Simulation summary

MACE-MPA-0 (machine-learned potential) gives Ba$_{4}$PtAg$_{2}$ (C2/m) (remark: without LO-TO splitting) a top optical phonon of 104 cm⁻¹.